We ran rev-vdW-DF2//r2SCAN+rVV10 on the removal of one surface atom as SiBr2(g) on originally adsorbate-free Si(100) with buckled dimer rows in p(2×2) order, with 1.7 Br nm⁻² added by adsorption (periodic surface cell, 1.18 nm² in area) (remark: not checked against measurements; an upper bound) and found that its minimum removal energy over the sites sampled, any ligands coming from the surface is 4.85 eV.
We ran RPBE//r2SCAN+rVV10 on the removal of one surface atom as IrH(g) on iridium (111) surface, bare before adsorption, with 7.9 × 10¹⁴ H atoms/cm² adsorbed (periodic surface cell, 0.76 nm² in area) (remark: not checked against measurements; an upper bound) and found that its minimum removal energy over the sites sampled, any ligands coming from the surface is 6.72 eV.
We ran r2SCAN+rVV10 on the removal of one surface atom as Mo(g) on molybdenum (110) surface, bare before adsorption, with 7.2 × 10¹⁴ S atoms/cm² adsorbed (periodic surface cell, 0.84 nm² in area) (remark: not checked against measurements; an upper bound) and found that its minimum removal energy over the sites sampled, any ligands coming from the surface is 7.11 eV.
We ran HSE06//r2SCAN+rVV10 on the removal of one surface atom as SiF4(g) on initially bare Si0.5Ge0.5(100), with buckled dimers (p(2×2)), after adsorbing 9.8 F per nm² (periodic surface cell, 1.23 nm² in area) (remark: not checked against measurements; a rebuilt layer, which a real surface needn't reach; an upper bound; one random arrangement of the alloy) and found that its minimum removal energy over the sites sampled, any ligands coming from the surface is 1.11 eV.